Simulation summary

Compound  System  Theory  Remark  Share of the assigned vibration in the band [%]
SiO2(101) (α-cristobalite, 4.9 single silanols/nm²)  band of the symmetric Al-O stretch of OH bonded to Al (mixed with the Al-O stretch of O bonded to Al and Si; bend of OH bonded to Al; one mode per cell) at the reacting site before the step Al-O-H* + Hf(NMe2)4 → Al-O-Hf(NMe2)3* + HNMe2 (earlier: AlMe3 monomer binds at O-H and loses Me as CH4, then H2O replaces the grafted group's Me with OH, releasing CH4 (twice)), supercell cross-section 1.6 nm²  r²SCAN+rVV10  less sure, as it couples to atoms that were held  34